Simulation summary

Compound & Symmetry & Method & Result & experimental value \\
\hline
sulphur & C2 & r2SCAN+rVV10 shifted to the HSE06 gap & refractive index at 589 nm (along b) 2.13; refractive index at 589 nm (perpendicular to the bc plane) 2.19; refractive index at 589 nm (along c) 2.92 & S (Fddd): refractive index 2.038 (native sulphur); S (orthorhombic, Fddd): refractive index 2.04 (at 589 nm, single value) \\
CaSiTeO6 & P-31c & r2SCAN shifted to the HSE06 gap & refractive index at 589 nm (across c) 1.83; refractive index at 589 nm (along c) 1.75 & - \\
KBiP4O12 & P21/c & r2SCAN shifted to the HSE06 gap & refractive index at 589 nm (at 49° from c) 1.68; refractive index at 589 nm (along b) 1.70; refractive index at 589 nm (at 12° from a) 1.70 & - \\
Cu2InGaTe4 & I-42m & r2SCAN+rVV10 shifted to the HSE06 gap & refractive index at 589 nm (across c) 3.66; refractive index at 589 nm (along c) 4.00 & - \\
ZnMnBr4 & R-3m & r2SCAN+U+rVV10 shifted to the HSE06 gap & refractive index at 589 nm (across c) 2.06; refractive index at 589 nm (along c) 2.01 & - \\
ErAc2ScO6 & P21/c & r2SCAN shifted to the HSE06 gap & refractive index at 589 nm (perpendicular to the ab plane) 2.02; refractive index at 589 nm (along b) 2.03; refractive index at 589 nm (along a) 2.04 & - \\
Li4GdTcO6 & C2 & r2SCAN shifted to the HSE06 gap & refractive index at 589 nm (at 10° from a) 1.80; refractive index at 589 nm (nearly perpendicular to the ab plane) 2.10; refractive index at 589 nm (along b) 3.01 & - \\
Mg14NiCrO16 & Pmmm & r2SCAN+U shifted to the HSE06 gap & refractive index at 589 nm (along a) 1.78; refractive index at 589 nm (along b) 1.75; refractive index at 589 nm (along c) 2.29 & - \\
KNiIrCl6 & P312 & r2SCAN+U+rVV10 shifted to the HSE06 gap & refractive index at 589 nm (across c) 1.92; refractive index at 589 nm (along c) 1.85 & - \\
LiPbNpCl6 & P-31c & r2SCAN+rVV10 shifted to the HSE06 gap & refractive index at 589 nm (across c) 1.88; refractive index at 589 nm (along c) 1.85 & - \\
UHCl2 & P63/mmc & r2SCAN+rVV10 shifted to the HSE06 gap & refractive index at 589 nm (across c) 2.25; refractive index at 589 nm (along c) 1.95 & - \\
NiMn(PO4)2 & R3 & r2SCAN+U shifted to the HSE06 gap & refractive index at 589 nm (across c) 2.18; refractive index at 589 nm (along c) 2.21 & - \\
CsRb2TaPo4 & I-42m & r2SCAN shifted to the HSE06 gap+SOC & refractive index at 589 nm (across c) 2.89; refractive index at 589 nm (along c) 2.85 & - \\
C4H2OS4 & P21/c & r2SCAN+rVV10 shifted to the HSE06 gap & refractive index at 589 nm (along b) 1.86; refractive index at 589 nm (at 10° from a) 2.22; refractive index at 589 nm (nearly perpendicular to the ab plane) 2.35 & - \\
K2Th2S5 & Cmce & r2SCAN+rVV10 shifted to the HSE06 gap & refractive index at 589 nm (along a) 2.33; refractive index at 589 nm (along b) 2.65; refractive index at 589 nm (along c) 2.65 & - \\
Ba2CuMnAl2F14 & C2/c & r2SCAN+U shifted to the HSE06 gap & refractive index at 589 nm (at 9° from a) 1.47; refractive index at 589 nm (along b) 1.48; refractive index at 589 nm (nearly perpendicular to the ab plane) 1.51 & - \\